First-principles data

Formula, Symmetry, System, Theory, Remark, Result, experiment
Pd12Zn3Bi, P4/mmm, "neutral Pd vacancy (site 2 of 5), 32-atom cell", MGGAC, -, density of states within about 0.4 eV of the Fermi energy 0.724 states/eV per atom, -
ZrNb₃C₄, "R-3m, #166", -, DFT (PBEsol), -, density of states within about 0.4 eV of the Fermi energy 0.333 states/eV per atom, -
Fe₂Co₂Ni₃Au₅, "Cm, #8", -, DFT (r2SCAN), -, density of states within about 0.4 eV of the Fermi energy 0.691 states/eV per atom; spin polarization near the Fermi level -60.36 %; maximum spin magnetic moment on a single atom 3.323 μ_B; alloy formation enthalpy from the Amm2 parent compounds FeCoNi₄ and FeCoAu₄ 60.11 meV/atom, -
Hf2NbPd9, P4/mmm, "Zr substituting for Hf, 1 in 4", HSEsol, -, density of states within about 0.4 eV of the Fermi energy 0.560 states/eV per atom, -
wurtz-kesterite Ag₂FeSiS₄, -, "Agᵢ⁰ center, 32-atom cell", DFT (PBEsol), -, density of states within about 0.4 eV of the Fermi energy 0.316 states/eV per atom; spin polarization near the Fermi level -96.25 %; total spin moment ms of the cell 15 μ_B; maximum spin magnetic moment on a single atom 2.954 μ_B, -
LaAu₄AgGa₂, "R-3m, #166", "Laᵢ⁰ center, 32-atom cell", r2SCAN+D3(BJ), -, density of states within about 0.4 eV of the Fermi energy 0.382 states/eV per atom, -
Mg2Ga, P31c, -, vdW-DF-cx, -, density of states within about 0.4 eV of the Fermi energy 0.328 states/eV per atom, -
Mg₄PdAg₂, "R-3m, #166", -, OFR2, -, density of states within about 0.4 eV of the Fermi energy 0.328 states/eV per atom, -
SrCaGaSi, "Amm2, #38", -, HSEsol, -, density of states within about 0.4 eV of the Fermi energy 0.281 states/eV per atom, -
Zr₂PbO₂, "I4/mmm, #139", "Hf_Zr center, 25% Hf", DFT (PBEsol), -, density of states within about 0.4 eV of the Fermi energy 0.448 states/eV per atom, -
Mg₅Au₆Ga, "C2/m, #12", "V_Mg⁰ center (next to 8 Au and 6 Mg), 24-atom cell", DFT (LDA), doubtful, density of states within about 0.4 eV of the Fermi energy 0.306 states/eV per atom, -
BaAu₂GaGe, "Cmme, #67", "Cu_Ga center, 1 in 6", DFT (PBEsol), -, density of states within about 0.4 eV of the Fermi energy 0.501 states/eV per atom, -
RuIr₆Ni, "P4/mmm, #123", "Ru_Ni⁰ center, 32-atom cell", vdW-DF-cx, -, density of states within about 0.4 eV of the Fermi energy 1.004 states/eV per atom, -
Hf₄SSe₃Te₄, "Pm, #6", "V_Hf⁰ center (site 2 of 4), 24-atom cell", HSE06+D3(BJ), "doubtful: the cell, or its vacuum, may be too small for this result", density of states within about 0.4 eV of the Fermi energy 0.222 states/eV per atom, -
W₄Mo₃, "R3m, #160", -, DFT (PBEsol), -, density of states within about 0.4 eV of the Fermi energy 0.556 states/eV per atom, -
Nb₅Ga₂Sb, "I4/mcm, #140", "Cᵢ⁰ center, 32-atom cell", hybrid DFT (HSE06), -, density of states within about 0.4 eV of the Fermi energy 0.285 states/eV per atom, -
Fe₃Al₂Si, "P6₃/mmc, #194", "V_Al⁰ center, 36-atom cell", hybrid DFT (HSE06), -, density of states within about 0.4 eV of the Fermi energy 0.292 states/eV per atom; spin polarization near the Fermi level -20.61 %; total spin moment ms of the cell 39.66 μ_B; maximum spin magnetic moment on a single atom 2.555 μ_B, -
IrAg2CuAl4, P3m1, "neutral Ag-on-Al antisite (next to 3 Ir), 32-atom cell", DFT (PBEsol), -, density of states within about 0.4 eV of the Fermi energy 0.264 states/eV per atom, -
xifengite (Fe₅Si₃), -, "Ir_Si center, 1 in 12", MVS, "doubtful: the cells may differ in a second way, such as a distortion that only some of them made, so their differences needn't come from the stated change", density of states within about 0.4 eV of the Fermi energy 0.663 states/eV per atom; spin polarization near the Fermi level -58.38 %; total spin moment ms of the cell 47.11 μ_B; maximum spin magnetic moment on a single atom 2.982 μ_B, -
Fe₅Sn, "P-3m1, #164", "Sn_Fe⁰ center (next to 12 Fe and 2 Sn), 36-atom cell", DFT (r2SCAN), -, density of states within about 0.4 eV of the Fermi energy 0.533 states/eV per atom; spin polarization near the Fermi level -37.00 %; total spin moment ms of the cell 73.05 μ_B; maximum spin magnetic moment on a single atom 2.722 μ_B, -
Rh₂Te, "P31m, #157", "V_Te⁰ center (site 2 of 2), 27-atom cell", HSE12, -, density of states within about 0.4 eV of the Fermi energy 0.473 states/eV per atom, -
LaAuIn₅, "P4/mmm, #123", "Pb_In center (12-fold site), 1 in 20", HSEsol, -, density of states within about 0.4 eV of the Fermi energy 0.387 states/eV per atom, -
G-phase Ti₆Ni₇Al₁₆, -, "Cd_Al center (12-fold site), 1 in 16", hybrid DFT (HSE06), -, density of states within about 0.4 eV of the Fermi energy 0.269 states/eV per atom, -
TaCrGaC, "P-6m2, #187", "Hᵢ⁰ center, 32-atom cell", DFT (r2SCAN), -, density of states within about 0.4 eV of the Fermi energy 0.398 states/eV per atom; spin polarization near the Fermi level 25.44 %; total spin moment ms of the cell 15.53 μ_B; maximum spin magnetic moment on a single atom 1.973 μ_B, -
YCuAl, "P31m, #157", "Pb_Al center, 1 in 9", r2SCAN+SOC, -, density of states within about 0.4 eV of the Fermi energy 0.501 states/eV per atom, -
Ag₂Cu₂Al, "P3m1, #156", "Au_Cu center (site 4 of 4), 25% Au", PBEsol+D3(BJ), -, density of states within about 0.4 eV of the Fermi energy 0.294 states/eV per atom, -
L12 Fe₃Pt, -, -, r2SCAN+rVV10, -, density of states within about 0.4 eV of the Fermi energy 0.843 states/eV per atom; spin polarization near the Fermi level -75.08 %; maximum spin magnetic moment on a single atom 3.080 μ_B, "ordered moment = 2.7 μB (Cu3Au type, for Fe, 4.2 K, atomically ordered)"
BaCaMg, "I4mm, #107", -, BEEF-vdW, -, density of states within about 0.4 eV of the Fermi energy 1.119 states/eV per atom, -
beta1-Cu₃Al, -, "Pb_Al center, 1 in 8", DFT (LDA), -, density of states within about 0.4 eV of the Fermi energy 0.267 states/eV per atom, -
fluorite-type PtSn₂, -, "Cd_Pt center, 1 in 8", HISS, doubtful, density of states within about 0.4 eV of the Fermi energy 0.324 states/eV per atom, -
NiCu₄Al₂, "R3m, #160", "Pd_Cu center (site 1 of 4), 25% Pd", SG4, -, density of states within about 0.4 eV of the Fermi energy 0.464 states/eV per atom, -
ordered W₀.₂₅Mo₁.₇₅N, "Pmm2, #25", -, DFT (LDA), -, density of states within about 0.4 eV of the Fermi energy 0.614 states/eV per atom, -